formula; symmetry; theory; result
Cd4As3P5; P1; SevenNet-l3i5 (machine-learned potential); bulk modulus K 47 GPa
Ti2As; Pnma; HSE06 hybrid DFT; theoretical electronic band gap 0.00 eV